DFT results

With HSE06 on r2SCAN geometries, we obtain for an In atom (neighbours O at 2.08, 2.11, 2.17, 2.17, 2.29 and 2.59 Å; nearest metal In at 3.18 Å; 5.01 Å from the defect) at an O vacancy (charge +1; the missing O was bonded to 4 In; nearest metals In at 2.2 Å, In at 2.3 Å, In at 2.5 Å, In at 2.5 Å and Ga at 3.5 Å) in a-InGaZnO₄ at a low density of 5.53 g/cm³ (remark: not checked against measurements; a learned potential made the glass; this method's Ga and In couplings were 30 to 70% too small in two measured radicals; the isotropic part lacks core polarization; this form is never the stable one in HSE06) a ¹¹⁵In isotropic hyperfine coupling constant of 95.0 MHz, a smallest-magnitude principal value of the ¹¹⁵In hyperfine tensor of 91.0 MHz, a ¹¹⁵In hyperfine interaction along the principal axis of second-strongest coupling of 91.0 MHz and a largest-magnitude principal value of the ¹¹⁵In hyperfine tensor of 101 MHz.

With HSE06 on r2SCAN geometries, we obtain for an In atom (neighbours O at 2.13, 2.17, 2.20, 2.33, 2.39, 2.46 and 2.57 Å; nearest metal Ga at 3.19 Å; 4.17 Å from the defect) at an O vacancy (charge +1; the missing O was bonded to 1 In, 1 Ga and 1 Zn; nearest metals Ga at 1.6 Å, In at 2.0 Å, Zn at 2.4 Å, Zn at 3.2 Å and Zn at 3.3 Å) in amorphous InGaZnO_x (In/Ga/Zn molar ratio 1/1/2) (remark: not checked against measurements; a learned potential made the glass; this method's Ga and In couplings were 30 to 70% too small in two measured radicals; the isotropic part lacks core polarization; this form is never the stable one in HSE06) a ¹¹⁵In isotropic hyperfine coupling constant of 93.0 MHz, a smallest-magnitude principal value of the ¹¹⁵In hyperfine tensor of 92.0 MHz, a ¹¹⁵In hyperfine interaction along the principal axis of second-strongest coupling of 92.0 MHz and a largest-magnitude principal value of the ¹¹⁵In hyperfine tensor of 95.0 MHz.

Calculations on an In atom (neighbours O at 2.12, 2.17, 2.18, 2.18, 2.24 and 2.24 Å; nearest metal Zn at 2.88 Å; 3.36 Å from the defect) at interstitial H (charge 0; as H on metal; nearest metals Zn at 1.7 Å, In at 2.5 Å, Zn at 3.1 Å, In at 3.1 Å and In at 3.3 Å) in amorphous InGaZnO_x (In/Ga/Zn molar ratio 5/1/6) with r2SCAN (remark: a learned potential made the glass; the structure isn't a minimum in HSE06; this method's Ga and In couplings were 30 to 70% too small in two measured radicals; the isotropic part lacks core polarization; this form is never the stable one in HSE06) yield a ¹¹⁵In isotropic hyperfine coupling constant of -45.6 MHz, a smallest-magnitude principal value of the ¹¹⁵In hyperfine tensor of -44.0 MHz, a ¹¹⁵In hyperfine interaction along the principal axis of second-strongest coupling of -45.3 MHz and a largest-magnitude principal value of the ¹¹⁵In hyperfine tensor of -47.5 MHz.

Calculations on an In atom (neighbours O at 2.04, 2.05, 2.11 and 2.14 Å; nearest metal Ga at 3.37 Å; 4.79 Å from the defect) at an O vacancy (charge +1; the missing O was bonded to 3 Ga; nearest metals Ga at 1.9 Å, Ga at 2.2 Å, Ga at 2.2 Å, Ga at 3.3 Å and In at 3.3 Å) in amorphous indium-gallium oxide (1:1 In:Ga) with HSE06 on r2SCAN geometries (remark: not checked against measurements; a learned potential made the glass; it may ionize in a larger cell; this method's Ga and In couplings were 30 to 70% too small in two measured radicals; the isotropic part lacks core polarization; this form is never the stable one in HSE06) yield a ¹¹⁵In isotropic hyperfine coupling constant of 164 MHz, a smallest-magnitude principal value of the ¹¹⁵In hyperfine tensor of 160 MHz, a ¹¹⁵In hyperfine interaction along the principal axis of second-strongest coupling of 161 MHz and a largest-magnitude principal value of the ¹¹⁵In hyperfine tensor of 170 MHz.

With LAK on r2SCAN geometries, we obtain for an In atom (neighbours O at 2.10, 2.11, 2.14, 2.19, 2.20 and 2.33 Å; nearest metal Ga at 3.01 Å; 4.39 Å from the defect) at interstitial H (charge 0; as H on metal; nearest metals Zn at 1.7 Å, Zn at 2.3 Å, Ga at 2.9 Å, Ga at 3.2 Å and Ga at 3.3 Å) in amorphous InGaZnO_x (In/Ga/Zn molar ratio 3/2/1) (remark: a learned potential made the glass; the structure isn't a minimum in HSE06; the isotropic part lacks core polarization; this form is never the stable one in HSE06) a ¹¹⁵In isotropic hyperfine coupling constant of 21.7 MHz, a smallest-magnitude principal value of the ¹¹⁵In hyperfine tensor of 17.3 MHz, a ¹¹⁵In hyperfine interaction along the principal axis of second-strongest coupling of 18.1 MHz and a largest-magnitude principal value of the ¹¹⁵In hyperfine tensor of 29.7 MHz.

Calculations on an In atom (neighbours O at 2.12, 2.12, 2.17 and 2.20 Å; nearest metal Zn at 3.08 Å; 1.89 Å from the defect) with the most spin in its sphere at an O vacancy (charge +1; the missing O was bonded to 1 In, 1 Ga and 1 Zn; nearest metals Ga at 1.7 Å, In at 1.9 Å, Zn at 2.0 Å, Ga at 3.2 Å and Zn at 3.5 Å) in amorphous InGaZnO_x (In/Ga/Zn molar ratio 2/1/1) with LAK on r2SCAN geometries (remark: not checked against measurements; a learned potential made the glass; the isotropic part lacks core polarization; this form is never the stable one in HSE06) yield a ¹¹⁵In isotropic hyperfine coupling constant of 1998 MHz, a smallest-magnitude principal value of the ¹¹⁵In hyperfine tensor of 1924 MHz, a ¹¹⁵In hyperfine interaction along the principal axis of second-strongest coupling of 1928 MHz and a largest-magnitude principal value of the ¹¹⁵In hyperfine tensor of 2142 MHz.

With r2SCAN, we obtain for an In atom (neighbours O at 2.08, 2.11, 2.18, 2.18 and 2.49 Å; nearest metal Ga at 3.20 Å; 5.49 Å from the defect) at an O vacancy (charge +1; the missing O was bonded to 1 In and 2 Ga; nearest metals Ga at 1.8 Å, In at 2.1 Å, Ga at 2.6 Å, Ga at 3.4 Å and Ga at 3.7 Å) in amorphous In-Ga-Zn oxide (In:Ga:Zn = 2:3:1) (remark: not checked against measurements; a learned potential made the glass; this method's Ga and In couplings were 30 to 70% too small in two measured radicals; the isotropic part lacks core polarization; this form is never the stable one in HSE06) a ¹¹⁵In isotropic hyperfine coupling constant of 57.6 MHz, a smallest-magnitude principal value of the ¹¹⁵In hyperfine tensor of 56.8 MHz, a ¹¹⁵In hyperfine interaction along the principal axis of second-strongest coupling of 57.0 MHz and a largest-magnitude principal value of the ¹¹⁵In hyperfine tensor of 58.9 MHz.

Calculations on an In atom (neighbours O at 2.14, 2.15, 2.23, 2.27, 2.28 and 2.29 Å; nearest metal In at 3.16 Å; 4.65 Å from the defect) at interstitial H (charge 0; as H on metal; nearest metals In at 2.4 Å, Zn at 2.7 Å, Zn at 2.8 Å, Zn at 3.0 Å and In at 3.1 Å) in amorphous InGaZnO_x (In/Ga/Zn molar ratio 3/1/2) with HSE06 on r2SCAN geometries (remark: a learned potential made the glass; the structure isn't a minimum in HSE06; this method's Ga and In couplings were 30 to 70% too small in two measured radicals; the isotropic part lacks core polarization; this form is never the stable one in HSE06) yield a ¹¹⁵In isotropic hyperfine coupling constant of 14.9 MHz, a smallest-magnitude principal value of the ¹¹⁵In hyperfine tensor of 11.9 MHz, a ¹¹⁵In hyperfine interaction along the principal axis of second-strongest coupling of 12.0 MHz and a largest-magnitude principal value of the ¹¹⁵In hyperfine tensor of 20.9 MHz.

With r2SCAN, we obtain for an In atom (neighbours O at 2.00, 2.10, 2.16, 2.17 and 2.27 Å; nearest metal Zn at 3.10 Å; 4.78 Å from the defect) at an O vacancy holding one H (charge 0; as H on metal; the missing O was bonded to 1 In and 2 Ga; nearest metals Ga at 1.9 Å, Ga at 1.9 Å, Zn at 3.0 Å, Ga at 3.1 Å and Ga at 3.2 Å) in amorphous InGaZnO_x (In/Ga/Zn molar ratio 1/2/1) (remark: not checked against measurements; a learned potential made the glass; this method's Ga and In couplings were 30 to 70% too small in two measured radicals; the isotropic part lacks core polarization; this form is never the stable one in HSE06) a ¹¹⁵In isotropic hyperfine coupling constant of 293 MHz, a smallest-magnitude principal value of the ¹¹⁵In hyperfine tensor of 286 MHz, a ¹¹⁵In hyperfine interaction along the principal axis of second-strongest coupling of 286 MHz and a largest-magnitude principal value of the ¹¹⁵In hyperfine tensor of 307 MHz.

With HSE06 on r2SCAN geometries, we obtain for an In atom (neighbours O at 2.11, 2.13, 2.16 and 2.18 Å; nearest metal Zn at 3.03 Å; 5.76 Å from the defect) at an O vacancy (charge +1; the missing O was bonded to 2 In, 1 Ga and 1 Zn; nearest metals In at 2.4 Å, In at 2.4 Å, Zn at 2.5 Å, Ga at 2.7 Å and Ga at 3.2 Å) in amorphous InGaZnO_x (In/Ga/Zn molar ratio 2/1/3) (remark: not checked against measurements; a learned potential made the glass; it may ionize in a larger cell; this method's Ga and In couplings were 30 to 70% too small in two measured radicals; the isotropic part lacks core polarization; this form is never the stable one in HSE06) a ¹¹⁵In isotropic hyperfine coupling constant of 1837 MHz, a smallest-magnitude principal value of the ¹¹⁵In hyperfine tensor of 1780 MHz, a ¹¹⁵In hyperfine interaction along the principal axis of second-strongest coupling of 1783 MHz and a largest-magnitude principal value of the ¹¹⁵In hyperfine tensor of 1948 MHz.

Calculations on an In atom (neighbours O at 2.09, 2.09, 2.12, 2.21 and 2.30 Å; nearest metal Ga at 3.11 Å; 4.92 Å from the defect) at an O vacancy (charge +1; the missing O was bonded to 3 Ga and 1 Zn; nearest metals Ga at 1.7 Å, Ga at 2.0 Å, Ga at 2.4 Å, Zn at 2.6 Å and Ga at 3.6 Å) in amorphous InGaZnO_x (In/Ga/Zn molar ratio 1/4/1) with r2SCAN (remark: not checked against measurements; a learned potential made the glass; this method's Ga and In couplings were 30 to 70% too small in two measured radicals; the isotropic part lacks core polarization; this form is never the stable one in HSE06) yield a ¹¹⁵In isotropic hyperfine coupling constant of 143 MHz, a smallest-magnitude principal value of the ¹¹⁵In hyperfine tensor of 141 MHz, a ¹¹⁵In hyperfine interaction along the principal axis of second-strongest coupling of 141 MHz and a largest-magnitude principal value of the ¹¹⁵In hyperfine tensor of 148 MHz.

With LAK on r2SCAN geometries, we obtain for an In atom (neighbours O at 2.13, 2.18, 2.19, 2.20 and 2.60 Å; nearest metal Zn at 3.06 Å; 2.04 Å from the defect) with the most spin in its sphere at an O vacancy holding one H (charge 0; as H on metal; the missing O was bonded to 2 In, 1 Ga and 1 Zn; nearest metals In at 2.0 Å, In at 2.0 Å, In at 2.6 Å, In at 3.3 Å and Ga at 3.5 Å) in amorphous InGaZnO_x (In/Ga/Zn molar ratio 5/1/3) (remark: not checked against measurements; a learned potential made the glass; the structure isn't a minimum in HSE06; it may ionize in a larger cell; the isotropic part lacks core polarization; this form is never the stable one in HSE06) a ¹¹⁵In isotropic hyperfine coupling constant of 2840 MHz, a smallest-magnitude principal value of the ¹¹⁵In hyperfine tensor of 2783 MHz, a ¹¹⁵In hyperfine interaction along the principal axis of second-strongest coupling of 2787 MHz and a largest-magnitude principal value of the ¹¹⁵In hyperfine tensor of 2949 MHz.

Calculations on an In atom (neighbours O at 2.08, 2.11 and 2.14 Å; nearest metal In at 3.39 Å; 2.0 Å from the defect) with the most spin in its sphere at an O vacancy (charge +1; the missing O was bonded to 3 In; nearest metals In at 2.0 Å, In at 2.1 Å, In at 2.9 Å, In at 3.2 Å and In at 3.7 Å) in amorphous indium-zinc oxide (2:1 In:Zn) with r2SCAN (remark: not checked against measurements; a learned potential made the glass; it may ionize in a larger cell; this method's Ga and In couplings were 30 to 70% too small in two measured radicals; the isotropic part lacks core polarization; this form is never the stable one in HSE06) yield a ¹¹⁵In isotropic hyperfine coupling constant of 3698 MHz, a smallest-magnitude principal value of the ¹¹⁵In hyperfine tensor of 3638 MHz, a ¹¹⁵In hyperfine interaction along the principal axis of second-strongest coupling of 3642 MHz and a largest-magnitude principal value of the ¹¹⁵In hyperfine tensor of 3814 MHz.

Calculations on an In atom (neighbours O at 2.06, 2.06, 2.20, 2.23 and 2.28 Å; nearest metal Zn at 2.98 Å; 7.25 Å from the defect) at an O vacancy holding one H (charge 0; as H on metal; the missing O was bonded to 2 In and 2 Zn; nearest metals Zn at 1.9 Å, In at 2.1 Å, In at 2.3 Å, Zn at 2.4 Å and Ga at 2.7 Å) in amorphous InGaZnO_x (In/Ga/Zn molar ratio 2/1/2) with HSE06 on r2SCAN geometries (remark: not checked against measurements; a learned potential made the glass; it may ionize in a larger cell; this method's Ga and In couplings were 30 to 70% too small in two measured radicals; the isotropic part lacks core polarization; this form is never the stable one in HSE06) yield a ¹¹⁵In isotropic hyperfine coupling constant of 77.7 MHz, a smallest-magnitude principal value of the ¹¹⁵In hyperfine tensor of 75.8 MHz, a ¹¹⁵In hyperfine interaction along the principal axis of second-strongest coupling of 76.0 MHz and a largest-magnitude principal value of the ¹¹⁵In hyperfine tensor of 81.2 MHz.

With r2SCAN, we obtain for an In atom (neighbours O at 2.13, 2.14, 2.15, 2.18, 2.31 and 2.31 Å; nearest metal In at 3.19 Å; 4.79 Å from the defect) at an O vacancy (charge +1; the missing O was bonded to 4 In; nearest metals In at 1.9 Å, In at 2.1 Å, In at 2.3 Å, In at 2.8 Å and Zn at 3.8 Å) in amorphous InGaZnO_x (In/Ga/Zn molar ratio 3/1/1) (remark: not checked against measurements; a learned potential made the glass; the structure isn't a minimum in HSE06; this method's Ga and In couplings were 30 to 70% too small in two measured radicals; the isotropic part lacks core polarization; this form is never the stable one in HSE06) a ¹¹⁵In isotropic hyperfine coupling constant of 58.5 MHz, a smallest-magnitude principal value of the ¹¹⁵In hyperfine tensor of 55.7 MHz, a ¹¹⁵In hyperfine interaction along the principal axis of second-strongest coupling of 56.2 MHz and a largest-magnitude principal value of the ¹¹⁵In hyperfine tensor of 63.6 MHz.

With r2SCAN, we obtain for an In atom (neighbours O at 2.06, 2.08, 2.14, 2.25 and 2.38 Å; nearest metal In at 3.19 Å; 2.09 Å from the defect) at an O vacancy (charge +1; the missing O was bonded to 4 In; nearest metals In at 2.1 Å, In at 2.1 Å, In at 2.4 Å, In at 2.4 Å and Ga at 3.8 Å) in amorphous indium-gallium oxide (2:1 In:Ga) (remark: not checked against measurements; a learned potential made the glass; it may ionize in a larger cell; this method's Ga and In couplings were 30 to 70% too small in two measured radicals; the isotropic part lacks core polarization) a ¹¹⁵In isotropic hyperfine coupling constant of 993 MHz, a smallest-magnitude principal value of the ¹¹⁵In hyperfine tensor of 947 MHz, a ¹¹⁵In hyperfine interaction along the principal axis of second-strongest coupling of 953 MHz and a largest-magnitude principal value of the ¹¹⁵In hyperfine tensor of 1079 MHz.